Calculated properties

Calculations on In4YSc3N8 [P3m1] (-1% biaxial strain in the (11-20) plane) with r²SCAN yield a theoretical smallest direct gap of 1.265 eV.
In the lab, C (diamond, Fd-3m) shows a smallest direct gap of 7.3 eV. With GW (G0W0 from PBE), we obtain for C [Ia-3] a theoretical smallest direct gap of 3.534 eV.
Calculations on a free-standing 2D crystal of SnSe2 with HSE yield an ionization energy of 6.50 eV.
Calculations on YSc2N3 [I4/mmm] with GGA-PBEsol yield a density of states within about 0.2 eV of the Fermi level of 0.025 states/eV per atom.